| crystal | symmetry | case | measured | functional | remark | result |
|---|---|---|---|---|---|---|
| zinc telluride ZnTe | P63/mmc | - | ZnTe (F-43m): formation enthalpy -28.1 kcal/mol (298 K) | PET-MAD-S 1.6 (machine-learned potential) | - | energy of formation -0.24 eV/atom |
| CsNaPdI2Br4 | I-4m2 | at 3 GPa | - | WC | - | calculated band gap 0.00 eV |
| TlGaBi2 | P4/mmm | at 6 GPa | - | WC | doubtful | density of states within about 0.2 eV of the Fermi level 0.403 states/eV per atom |
| hafnium zirconium titanium nitride Hf3ZrTi2N6 | P-1 | - | - | DFT (LDA) | doubtful: it includes the strain energy of another functional's geometry | energy of formation -2.16 eV/atom |
| ordered Sc0.5Al0.5N | P3m1 | - | - | DFT-PBEsol | - | static permittivity 11.8 |
| PrTiO2S | P4/mmm | - | - | DFT-PBE | not the ground state | energy of formation -2.54 eV/atom |
| ZnSc2S2Se2 | Cmm2 | - | - | DFT-PBE | - | lowest optical phonon at the zone centre (negative if imaginary) 59.94 cm⁻¹ |
| W2O3S3 | Cmm2 | - | - | DFT (LDA) | doubtful | density of states within about 0.2 eV of the Fermi level 0.046 states/eV per atom |
| gold zinc tin oxide Au2ZnSnO4 | P-3m1 | - | - | DFT-PBEsol | - | energy of formation -0.72 eV/atom |
| TaNbC2 | R-3m | - | - | PET-MAD-S 1.6 (machine-learned potential) | without LO-TO splitting | top optical phonon 609 cm-1 |
| zirconium titanium indium carbide Zr3Ti3In2C2 | Pmmm | - | - | LAK | - | density of states within about 0.2 eV of the Fermi level 0.672 states/eV per atom |
| Zn2OSe | P-6m2 | at 6 GPa | - | PBE+D3(BJ) | - | calculated band gap 0.00 eV |
| ordered In0.5Al0.5Sb | P3m1 | - | - | GW (G0W0@PBE) | - | calculated band gap 1.01 eV |
| Ba2LaSbO6 | R-3 | - | - | MACE-MPA-0 (machine-learned potential) | - | volume 16.6 Å³/atom |
| WReO6 | P4/mmm | - | - | DFT-r2SCAN | - | density of states within about 0.2 eV of the Fermi level 0.169 states/eV per atom |
| Al3P2As | P3m1 | - | - | PW91 | - | calculated band gap 1.40 eV |
| lithium iron palladium oxide Li3Fe3PdO8 | R-3m | -0.8% biaxial strain in the (0001) plane | - | revTPSS | - | density of states within about 0.4 eV of the Fermi level 0.245 states/eV per atom; spin polarisation near the Fermi level -6.53 %; largest spin moment on one atom 4.020 μB |
| NaInS2 | R-3m | +2% biaxial strain in the (0001) plane | - | DFT (LDA) | - | calculated smallest direct gap 1.912 eV |
| Ga4SiO8 | C2/m | at 1.5 GPa | - | DFT-r2SCAN | - | mean electron mass 0.32 m_e |
| Ga3Al2P4As | Cm | - | - | DFT (LDA) | - | hole mass (harmonic mean over directions) 0.246 m_e |
| ordered W0.25Mo0.75Te2 | Pmm2 | -0.8% biaxial strain in the (010) plane | - | rev-vdW-DF2 | - | energy relative to the unstrained cell 1.639 meV/atom; mean in-plane stress, positive in tension -1.244 GPa |
| rhombohedral double perovskite Ba2BiTaO6 | - | -1% biaxial strain in the (0001) plane | - | DFT-PBE | - | volume 16.1 Å³/atom |
| ScBiO2Se | I4mm | - | - | MACE-MPA-0+D3(BJ) (machine-learned potential) | - | shear modulus (Hill average) 19.14 GPa; Young's modulus (Hill average) 52.82 GPa; elastic constant C11 164.1 GPa; elastic constant C12 56.27 GPa; elastic constant C13 30.94 GPa; elastic constant C33 112.2 GPa |
| Nb2Te3Se | - | sheet | - | DFT-r2SCAN | doubtful | work function 4.83 eV |